BeSeO4 (I-4, tetragonal) / HSE06 hybrid DFT / calculated direct band gap 6.99 eV / calculated energy gap including spin-orbit interaction 6.56 eV
Y2Rh3Cu (R-3m) / DFT (PBEsol) / average volume per atom 17 Å3/atom
CaNiAl4Ge2 (R-3m, rhombohedral), spin-orbit: if heavy / r2SCAN meta-GGA / electrical resistivity due to phonon scattering at 300 K along the least resistive direction 22.14 micro-ohm cm / ratio of the resistivity along the least conductive direction to that along the most conductive 2.15 / electrical resistivity due to phonon scattering at 77 K in the Ziman approximation, using r2SCAN with any correction for spin-orbit interaction 3.33 micro-ohm cm / temperature coefficient of the phonon-limited resistivity at 300 K (r2SCAN, with any spin-orbit correction) 0.385 % per K / τ_Drude (300 K, r2SCAN, SOC-corrected where applicable) 11.0 fs / unscreened plasma frequency (r2SCAN, spin-orbit corrected where applicable) 4.06 eV
(310) ZrNb9 surface (P4/m, tetragonal) / r2SCAN meta-GGA / surface energy γ 2.1 J/m²
CuScOSe (P4/nmm, tetragonal), temperature: 600, bands: hse06, doping: 21 / r²SCAN's bands fitted to HSE06's (with spin-orbit coupling) / HSE06+SOC band gap of the bands used (negative for band overlap) 2.19 eV
Mg3BiSb5 (I212121) / AMSET without the carriers' screening of phonons (r²SCAN's bands fitted to HSE06's, with spin-orbit coupling) / μe (AMSET, 900 K) 55 cm² V⁻¹ s⁻¹ / AMSET-calculated power factor (PF) at 900 K, maximised over electron concentration 49.7 μW/(cm K²) / Seebeck coefficient calculated with AMSET at 900 K and an electron concentration of 10¹⁹ cm⁻³ -448 μV K⁻¹ / maximum n-type thermoelectric figure of merit at 900 K for an assumed κL 2.12 / electron mobility μe at 900 K along the second-highest-mobility axis (AMSET) 63 cm² V⁻¹ s⁻¹ / 1/τ_POP (electrons, pure crystal, 900 K) 71.8 per ps
(100) MgNiMnF6 surface (P4_2nm, tetragonal) / r²SCAN+U / surface energy γ 0.8 J/m²
Nb5PS4 (P-6m2, hexagonal), spin-orbit: if heavy / phonons alone in r²SCAN, at 300 K / resistivity due to phonon scattering at 300 K, calculated with the r2SCAN functional and any correction for spin-orbit interaction 21.23 micro-ohm cm / conduction-electron mean free path at 300 K calculated with r2SCAN plus any correction for spin-orbit interaction 5.3 nm
MgAlF5 (C2/c, monoclinic) / DD-r²SCANH / offset of the lowest direct gap above the band gap computed with DD-r²SCANH 0.00 eV
Mo6B5 (Amm2, orthorhombic), spin-orbit: if heavy / anisotropic Eliashberg theory in r²SCAN / Tc (anisotropic Eliashberg, r2SCAN, any SOC correction included) 9.8 K
AgAuHg (P3m1, trigonal) / r²SCAN+rVV10 / total magnetic moment per atom 0.0 μB per atom
BaFeN2 (C2/c, monoclinic) / r2SCAN meta-GGA / mass density 5.62 g/cm3 / signed distance to the hull of all other phases (positive above) 43 meV/atom / E_coh 4.61 eV/atom
YSbO4 (P-1, triclinic), wavelength: 193, thickness: 1000, diameter: 30, bias: 2, gap: HSE06, bands: semilocal / AMSET (on r²SCAN's bands) / electron drift mobility in the photodiode 49.8 cm² V⁻¹ s⁻¹ / μp in the photodiode 1.5 cm² V⁻¹ s⁻¹
Mg7NiO8 (P4/mmm, tetragonal), temperature: 300, grain: 20 / Boltzmann equation in r²SCAN+U (remark: without scattering by spins) / directionally averaged κL at 300 K (BTE, r2SCAN+U) 32.98 W m-1 K-1 / minimum over directions of the lattice thermal conductivity κl at 300 K from Boltzmann transport using r2SCAN with a Hubbard U correction 26.38 W m-1 K-1 / κ_lat anisotropy ratio (max/min) at 300 K from BTE calculations using r2SCAN with a Hubbard U correction 1.38 / κl,avg at T = 300 K and grain size d = 20 nm from r²SCAN+U 11.2 W m-1 K-1
ScBeSi (P63/mmc), spin-orbit: if heavy / linear response in r²SCAN / λ 0.31
(110) CsAu surface (Fm-3m, cubic) / r2SCAN meta-GGA / surface energy γ 0.2 J/m²
Ca2Ti2SnO8 (C2/m, monoclinic) / r²SCAN+rVV10 / total magnetic moment per atom 0.0 μB per atom
NiHf3S6 (R-3, rhombohedral) / Boltzmann transport in two models of scattering (r²SCAN's bands fitted to HSE06's, with spin-orbit coupling) / two-signed thermopower at 300 K 0.0 μV K⁻¹
fcc Cd / r2SCAN meta-GGA / total magnetic moment per atom 0.0 μB per atom
ScSbO4 (I-4m2, tetragonal) / PBEsol, at 300 K with vibrations / PBEsol volume at 300 K including vibrational effects 13.45 Å3/atom
Heusler CuAuZn2 (Fm-3m, cubic) / r²SCAN, from the Fermi surface / mean plasma energy ħω_p 9.37 eV
Ag2In3AsS4 (Cmc21) / r2SCAN meta-GGA / average volume per atom 25 Å3/atom
BaTiOF4 (C2/c, monoclinic) / r²SCANh / calculated direct band gap 4.74 eV / calculated energy gap including spin-orbit interaction 4.70 eV / mass density 4.51 g/cm3 / signed distance to the hull of all other phases (positive above) 66 meV/atom
antifluorite Li2Te (Fm-3m, cubic) / r2SCAN meta-GGA / compression modulus 27 GPa